When Ba2ZrPbO6 (space group Fm-3m) (-3% biaxial strain in the (001) plane, other dimensions held) is calculated with GGA-PBEsol (remark: doubtful), the average electron effective mass is 0.36 m₀.
We ran DFT-LDA on ordered WS1.5Te0.5 (space group P-3m1) (P3m1 chemical order, 5% hetero-pairs) (remark: doubtful: the gap is so narrow that the bands may be inverted) and found that its average electron effective mass is 0.83 m₀.
When HfPtS4 (space group P2/m) (-1.6% uniaxial strain along [001]) is calculated with PBE+D3(BJ), the average electron effective mass is 0.43 m₀.
We ran DFT-LDA on AlGa5P6 (space group P3m1) (-0.5% strain applied along the [1-100] axis) (remark: doubtful) and found that its average electron effective mass is 0.16 m₀.